Computed values

LDA predicts that wurtzite Al$_{0.75}$Sc$_{0.25}$N containing 8.33 at.% yttrium relative to total cations ((0001) film, equibiaxial strain +3%, one SQS realization, cell contents Al$_{32}$Sc$_{12}$Y$_4$N$_{48}$) (remark: not checked against measurements) has an a of 3.364 Å and a lattice constant c of 4.744 Å. HSE06 predicts that polar orthorhombic (Pca21) HfO2 with Gd on 3.12% of the cation sites, Sc on 3.12% of the cation sites and compensating vacancies on 1.56% of the O sites (stress-free, one quasi-random Hf30GdScO63 cell) (remark: not checked against measurements) has an a of 5.251 Å, a b-axis lattice parameter of 5.048 Å and a lattice constant c of 5.086 Å. GGA-PBEsol predicts that anatase TiO2 with 2 In for Ti and 2 Ta for Ti in 8 formula units (lowest arrangement found, stress-free, space group P-1, the ideal anatase cell's axes a ≤ b) (remark: not checked against measurements) has a lattice constant a of 3.861 Å, a unit cell parameter b of 3.868 Å, a lattice parameter c of 10.099 Å, a V per formula unit of 37.71 Å³ and a greatest deviation of any interaxial angle from 90° of 0.5 deg. r²SCAN gives Y-substituted Al$_{0.67}$Sc$_{0.33}$N in the layered hexagonal phase, kept flat, with Y at 2.08% cation-site occupancy (fully relaxed, single Al$_{31}$Sc$_{16}$YN$_{48}$ SQS) (remark: not checked against measurements) an a of 3.451 Å and a lattice constant c of 4.302 Å. LDA gives B-substituted Al$_{0.67}$Sc$_{0.33}$N in the layered hexagonal phase, kept flat, with B at 16.7% cation-site occupancy (wz (0001) in-plane lattice, ε$_∥$ = -1%, 1 SQS, Al$_{24}$Sc$_{16}$B$_8$N$_{48}$) (remark: not checked against measurements) an a of 3.167 Å and a lattice constant c of 4.679 Å. r²SCAN+rVV10 predicts that a rutile TiO$_2$ supercell (8 formula units) containing 1 oxygen vacancy and 2 Sc substituting for Ti (lowest-energy configuration found, (110) film epitaxially strained to SnO$_2$, space group Cm, axes of the ideal rutile cell with a ≤ b) (remark: not checked against measurements; for one orientation of the dopants) has a lattice constant a of 4.604 Å, a unit cell parameter b of 4.653 Å, a lattice parameter c of 3.203 Å, a V per formula unit of 34.31 Å³ and a greatest deviation of any interaxial angle from 90° of 0.7 deg. GGA-PBEsol predicts that HfAg (P4/nmm) has a lattice constant a of 3.399 Å and a lattice parameter c of 6.521 Å. LDA predicts that polar orthorhombic (Pca21) HfO2 with Gd on 6.25% of the cation sites and compensating vacancies on 1.56% of the O sites ((001) film at +3% biaxial strain, one quasi-random Hf30Gd2O63 cell) (remark: not checked against measurements) has an a of 5.355 Å, a b-axis lattice parameter of 5.145 Å and a lattice constant c of 4.936 Å.